DFT results

crystal; symmetry; case; method; remark; result
transition state of the gas-phase protolysis TiCpCl3 + HI → TiCpCl2I + HCl; -; on the singlet potential energy surface; ωB97X-D3(BJ); -; "Ti-Cl distance (breaking bond) 2.45 Å; Ti–Cl Mayer BO (bond being broken) 0.74; H-I distance (breaking bond) 1.76 Å; H–I Mayer BO (bond being broken) 0.62; r(Ti–I) for the bond being formed 3.03 Å; forming-bond Ti-I Mayer BO 0.52"
freestanding (001)-oriented Hf0.5Zr0.5O2 thin film 6 cation layers thick, cut from the ferroelectric orthorhombic Pca2_1 phase; -; polar axis c, Hf and Zr in alternating planes, 1×2 cell, with 2 OH⁻ on the positive face and 2 H⁺ on the negative face, doped with 2 Nd for Hf and 1 O vacancy per 53 Å² cell, dopants in the outermost cation layer at the negative face; r2SCAN+rVV10; not checked against measurements; "average change in bond vectors upon doping, cation layer 1 counted from the polarization-positive face 0.01 Å; average change in bond vectors upon doping, cation layer 2 counted from the polarization-positive face 0.01 Å; average change in bond vectors upon doping, cation layer 3 counted from the polarization-positive face 0.03 Å; average change in bond vectors upon doping, cation layer 4 counted from the polarization-positive face 0.14 Å; average change in bond vectors upon doping, cation layer 5 counted from the polarization-positive face 0.26 Å; average change in bond vectors upon doping, cation layer 6 counted from the polarization-positive face 0.71 Å"
cobalt disilicide; Fm-3m; vacancy-assisted Fe migration, replacing cobalt, with a cobalt-site vacancy as its partner; r2SCAN meta-GGA; "this method missed its lab check; an upper bound; a lower path may be missing"; Q at fixed vacancy concentration 2.22 eV
the reaction Ni(cyclo[C(CHCH3)CHCHCHCH])* → Ni* + cyclo[C(CHCH3)CHCHCHCH]* on Al-terminated NiAl(100); -; -; harmonic transition-state theory on RPBE//rev-vdW-DF2; the saddle is mainly another motion than the bond's breaking; "log10 of the forward rate coefficient in s⁻¹ at 200 °C 6.9; log10 of the forward rate coefficient in s⁻¹ at 300 °C 7.9; log10 of the forward rate coefficient in s⁻¹ at 400 °C 8.7; base-10 logarithm of the per-site reverse rate constant in s⁻¹ at 300 °C and unit coverages 6.2"
the reaction N2H4* → NH2NH* + H* on Mo(321) precovered with 2.7 CH2CHCH2 per nm²; -; 1.11 nm² cell; optB88-vdW//rev-vdW-DF2; "the same calculation in rev-vdW-DF2 missed its lab check on clean surfaces' barriers; the layer rearranges into a higher form than its reference, and a lower one may exist"; forward barrier E_a,fwd, referenced to the adsorbed reactant 0.40 eV
Al7BN8; Cm; Co-on-Al substitution, alloy with ordered site occupancy, 4b crystallographic site with 4 adjacent nitrogen atoms, 1.90 Å away on average; HSE06 hybrid DFT; this method missed its lab check; "highest thermodynamically stable charge state 3 e; lowest stable defect charge state -2 e"
HfO2(-111) (monoclinic phase, bare surface); -; ligand transfer O* + SiF4 → O-SiF3* + F*, which hands F to a top Hf atom (originally bonded to 6 O), 1.31 nm^2 surface supercell; RPBE//r2SCAN+rVV10; not checked against measurements; "ΔE_ads before reaction (negative if bound) -0.49 eV; ΔE_rxn (separated reactants → product) -0.66 eV; ΔE_rxn (separated reactants → product, most favourable site found) -0.79 eV"
C2/m β-Ga2O3 with 4.17% V-for-Ga substitution (1.6×10²¹ dopants per cm³); -; neutral dopant in a periodic supercell, site coordinated by 6 O, undoped r2SCAN lattice parameters, C_s site symmetry, without SOC; TASK on r2SCAN geometries; not checked against measurements; "computed center energy of the second-lowest majority-spin in-gap band relative to E_v 2.67 eV; computed minimum energy of the second-lowest majority-spin defect band within the gap, measured from the valence-band edge 2.65 eV; computed maximum energy of the second-lowest majority-spin in-gap impurity band above the VBM 2.69 eV; filled fraction of the second-lowest in-gap impurity band (majority spin) 100 %; second-lowest majority-spin in-gap impurity-band weight on V 86 %; projection of the second-lowest majority-spin in-gap impurity band onto the atoms adjacent to V 9 %"
amorphous SiO2 with 4.1 F per nm²; -; "etch step (*O)2SiF2 + CHF3(g) → (*O)SiF3 + *OCHF2 (CHF3 breaking the Si-O back bond; once the site has reacted with 1 HF), at the Si that starts bonded to F at 1.56, F at 1.57, O at 1.60 and O at 1.60 Å, whose 1.60 Å bond breaks, 1.45 nm² cell"; RPBE//r2SCAN+rVV10; "r2SCAN+rVV10 missed its lab check on barriers; one patch of a glass that a learned potential made; one site of one small amorphous model; the surface is metastable, as it has a lower form"; "activation energy from the adsorbed state 2.80 eV; barrier height relative to the separated reactants 3.03 eV; reverse activation energy 2.79 eV; effective barrier (largest energy rise from an earlier to a later state along the pathway) 3.03 eV"
clean RuO2(110); -; reaction InMe3 → InMe2* + Me* (dissociative adsorption), periodic surface cell, 1.18 nm²; r2SCAN+rVV10; "this method missed its lab check on barriers; no saddle was found; r2SCAN+rVV10's magnetism here may be an artefact"; activation energy relative to the initial point of the path 0.00 eV
lone Ir adatom on 3% biaxially compressed Ti(0001); -; -; r2SCAN+rVV10; "this method missed its lab check on metal adatoms; the clean slab's structure differs between functionals"; E_ad, free-atom reference (negative for exothermic adsorption) -8.210 eV
migration of B atoms through the bulk rhodium lattice; -; -; rev-vdW-DF2; the same calculation in r2SCAN missed its lab check; "relative energy of substitutional B, referenced to the most stable B state there 1.29 eV; energy of the B interstitial relative to the lowest-energy B configuration there 0.00 eV"
diamond (Fd-3m) with As on 0.781% of the C sites (1.4×10²¹ cm⁻³); -; periodic array of neutral dopants, at the undoped r2SCAN lattice, no spin-orbit coupling; HSE06 on r2SCAN geometries; "not checked against measurements; the mass is rough, as the band is strongly mixed"; Fermi velocity relative to that of the undoped band, corrected for supercell zone folding 0.97
amorphous In-Ga oxide (In:Ga = 3:1); -; "O atom (bonded to 4 In; to 3 In without the defect; 3.63 Å from the defect) at interstitial H (charge -1; as H on metal; nearest metals Ga at 1.6 Å, In at 2.4 Å, In at 3.1 Å, In at 3.3 Å and Ga at 3.6 Å)"; r2SCAN meta-GGA; "not checked against measurements; a learned potential made the glass; usually not the lowest form at this charge; includes a lasting rearrangement of the glass; without the cell's charged background, about 0.2 eV higher per unit of positive charge; with the core hole its sign may differ"; "initial-state ΔBE(O 1s) vs. the O mean in the defect-free film 0.29 eV; initial-state O 1s core-level binding energy shift relative to the same atom in the defect-free structure 0.28 eV"
Si2N2O on Si(001); -; "N atom (bonded to 3 Si at 1.69 to 1.83 Å; 3.5 Å from the defect's centre; 0.3 Å into the Si from the interface) at an N vacancy (charge +1; 3.2 Å into the amorphous Si2N2O from the interface) in a stack"; PBEsol ΔSCF on HSE06 geometries; "atoms' shifts narrowly missed their lab check; one small model of the interface; includes this model's interface dipole"; "N 1s CLS vs. mean BE inside defect-free a-Si2N2O 0.56 eV; initial-state term of the N 1s XPS chemical shift, measured from the mean peak position within the amorphous Si2N2O layer of the model without the defect 1.33 eV; final-state shift ΔE_FS(N 1s) vs. the mean line inside a-Si2N2O without the defect -0.77 eV"
a-InGaZnO4 (6.9 OH/nm²); -; band of the O-H stretch of OH bonded to Ga (one mode per cell) at the reacting site after the step O-MoO2Cl* + H2O → O-MoO2(OH)* + HCl (earlier: MoO2Cl2 binds at O-H and loses Cl as HCl), supercell cross-section 1.2 nm²; DFT (PBEsol); "such values missed their lab check in r2SCAN+rVV10; one small patch, and a learned potential made the glass; the product may have lower forms"; ω_harm 3705 cm-1
beta-Si3N4; P63/m; Hf on Si's site next to interstitial O, net spin 1 μB at charge -1 and 0 μB at charge -2, in a metastable form at charge -1; HISS; "one charge is never the lowest (negative U); this method missed its lab check"; "ε(2-/1-) − E_v 2.43 eV; E_c − ε(2-/1-) 4.19 eV"
3C-SiC; F-43m; Be on Si's site, net spin 1 μB at charge -1 and 0 μB at charge -2; HSE06 + one-dimensional multiphonon theory; such values missed their lab check badly, and real capture can be far faster; "direct NMP electron capture cross section, 300 K, charge state -1 1.3e-18 cm²; direct NMP electron capture cross section, 150 K, charge state -1 3.8e-19 cm²; direct NMP electron capture cross section, 450 K, charge state -1 2.1e-18 cm²; electron capture coefficient C_n at room temperature by direct multiphonon capture, initial charge state -1 2.6e-11 cm³/s; local Arrhenius activation energy of the electron-capture cross-section σ_n at about 300 K, trap charge -1 before capture 0.04 eV"
single Hf adatom on the Al(110) surface; -; -; r2SCAN+rVV10; "this method missed its lab check on metal adatoms; the adatom is metastable, as it's lower once it enters or rearranges the surface"; E_ad, free-atom reference (negative for exothermic adsorption) -5.501 eV
otherwise H-covered InN(0001); -; "reaction SiH2Cl2(g) + NH2* → NH(SiH2Cl)* + HCl(g) (exchange with a surface group; the two bonds swap partners) at a surface In atom, H on three top atoms in four, a neighbouring In bears H, 1.30 nm² cell"; ωB97M-V//r2SCAN+rVV10; "not checked against measurements; a higher saddle may lie on the way; the saddle may be that of another motion; the surface rearranged as it relaxed"; "energy barrier measured from an intermediate 2.09 eV; transition state energy with respect to the isolated reactants -0.20 eV; reverse barrier from an intermediate 2.07 eV; overall reaction barrier, maximum energy rise from any state to a subsequent state, including product desorption 2.17 eV"
Bi_6 cluster on the clean GaAs(110) surface; -; lowest-energy structure found, unreacted with the surface; DFT (PBEsol); the same calculation in r2SCAN+rVV10 missed its lab check; "E_b = [n E_adatom/slab − E_cluster/slab − (n − 1) E_slab]/n 0.78 eV; energy cost of splitting off one atom as an isolated adatom 1.22 eV; average binding energy per atom of the supported cluster, free-atom reference (positive = bound) 2.91 eV; fragmentation energy into adsorbed clusters of 4 and 2 atoms 0.93 eV; fragmentation energy into adsorbed clusters of 3 and 3 atoms 1.87 eV"
a free-standing (010) film of 6 cation layers cut from polar orthorhombic (Pca21) Hf0.5Zr0.5O2; -; polar axis c, Hf and Zr in alternate planes, 2×1 cell, bare, doped with 2 N for O and 1 O vacancy per 53 Å² cell, dopants in the second cation layer; r2SCAN on r2SCAN+rVV10 geometries; not checked against measurements; "energy to dissolve nitrogen, consuming NH3 and producing H2O 2.647 eV per N; E_vac offset change vs. undoped film (dopant-side face − far face) -0.34 eV"
H_i defect in amorphous In-Al-Zn oxide, cation ratio In:Al:Zn = 3:1:2; -; mean value over the sites; DD-PBE0 + transition-state theory with r2SCAN prefactors; "a learned potential made the glass; not checked against measurements; in r2SCAN it would probably ionise first at some sites; a larger cell would probably lower r2SCAN's barrier at most sites"; "log10 k_hop(100 °C) in s⁻¹, minimum-E_a transfer of H from a metal cation to a lattice oxygen giving OH, charge state -1 -1.5; log10 k_hop(250 °C) in s⁻¹, minimum-E_a transfer of H from a metal cation to a lattice oxygen giving OH, charge state -1 2.7; log10 k_hop(400 °C) in s⁻¹, minimum-E_a transfer of H from a metal cation to a lattice oxygen giving OH, charge state -1 5.1"
orthorhombic antimony trisulfide; -; Er-on-Sb substitution, 4c Wyckoff site, 5 S neighbors, mean distance 2.70 Å; DD-RSH-CAM; "a lower state may be missing; a further charge may be stable"; "highest thermodynamically stable charge state 2 e; lowest stable defect charge state -2 e"